Computed values

r2SCAN+rVV10 gives orthorhombic Ga5P3Te3 (Pmm2, No. 25) (remark: may be too low, without LO-TO splitting) a phonon cut-off frequency ν_max of 378 cm⁻¹. r2SCAN+SOC predicts that monoclinic HfZr2Pd4As4 (Pm, No. 6) (remark: The undoped crystal's own electrons and holes change the coefficient by 10 μV/K or more up to 10²⁰ per cm³ at 300 K, up to 10²¹ at 600 K and up to 10²¹ at 900 K, and the second set's often at heavier doping and lower temperature too. Those values, of which some even have their sign reversed, hang on the overlap, and on giving electrons and holes the same relaxation time. r2SCAN can close a real gap. HSE06 gives these bands no gap) has a thermoelectric power of the undoped crystal at 300 K with density-of-states scattering of 7 uV/K, a thermoelectric power of the undoped crystal at 600 K with density-of-states scattering of 12 uV/K and a thermoelectric power of the undoped crystal at 900 K with density-of-states scattering of 17 uV/K. r²SCAN predicts that BaTh(PO4)2 (C2/c) has a shortest P–O distance of 1.53 angstrom, a shortest Th–O distance of 2.37 angstrom and a shortest Ba–O distance of 2.82 angstrom. r²SCAN predicts that tetragonal KBS2O8 (P4/ncc, No. 130) (at 300 K) has a lattice thermal conductivity along the a axis of 0.97 W m⁻¹ K⁻¹, a κ_lat (b axis) of 0.97 W m⁻¹ K⁻¹ and a κL along c of 3.9 W m⁻¹ K⁻¹.